Compound & Symmetry & Method & Result \\
\hline
Sc$_{6}$PoO$_{12}$ & R$\bar{3}$, #148 & r2SCAN shifted to the HSE06 gap & refractive index at long wavelengths 2.09; electronic permittivity 4.36; refractive index at 589 nm 2.15; birefringence at long wavelengths 0.045; birefringence at 589 nm 0.048; Abbe number 22 \\
Y4CoBi & P21/c & r²SCAN & electrons per atom (filled shells, Y 4d) 2.1; band centre from the Fermi level (filled shells, Y 4d) -1.56 eV; electrons per atom (filled shells, Co 3d) 7.8; band centre from the Fermi level (filled shells, Co 3d) -1.80 eV; electrons per atom (filled shells, Bi 6s) 1.6; band centre from the Fermi level (filled shells, Bi 6s) -11.30 eV \\
NiRh4ZnAl2 & P4/mmm & r²SCAN & permittivity at 633 nm (ε1) -2.2; permittivity at 633 nm (ε2) 26 \\
Mg$_{4}$Cu$_{2}$In$_{3}$ & C2/m, #12 & r²SCAN & mean Bader basin volume (Mg) 7.7 Å³; mean Bader basin volume (Cu) 25.0 Å³; mean Bader basin volume (In) 33.2 Å³ \\
TlAgTeCl$_{6}$ & P312, #149 & r2SCAN + SOC & valence spin splitting 4 meV; conduction spin splitting 77 meV; conduction spin splitting coefficient α 0.45 eV Å \\
Na$_{5}$Mo$_{2}$F$_{13}$ & C2/m, #12 & r2SCAN+U shifted to the HSE06 gap & refractive index at 589 nm (at 29° from a) 1.52; refractive index at 589 nm (along b) 1.53; refractive index at 589 nm (at 36° from c) 1.54 \\
Cs$_{3}$Pb$_{2}$I$_{5}$Br$_{2}$ & I4/mmm, #139 & r2SCAN+rVV10 & energy above hull 66 meV/atom; cohesive energy 2.88 eV/atom; density 4.51 g/cm³; formation energy with spin-orbit coupling -1.269 eV/atom \\
InIBr & C2, #5 & HSE06 & computed least direct gap 3.20 eV; computed band gap with spin-orbit coupling 2.75 eV; computed least direct gap with spin-orbit coupling 3.02 eV \\